First-principles data

r2SCAN+rVV10 run on EtSH adsorbed on amorphous Si3N4 with 4.3 NH2 and 4.3 NH per nm², coverage 0.86 per nm², intact (remark: not checked against measurements; one small patch, and a learned potential made the glass; the surface is metastable, as it has a lower form) finished: adsorbate binding energy E_b (more negative = stronger binding) = -0.67 eV
ωB97M-V//r2SCAN+rVV10 run on XeF2/fluorinated m-HfO2(-111) (18.3 F nm⁻²), associative (non-dissociative) adsorption at 0.76 nm⁻² (remark: not checked against measurements; the surface is metastable, as it has a lower form; a bond of the surface opens) finished: adsorbate binding energy E_b (more negative = stronger binding) = -1.08 eV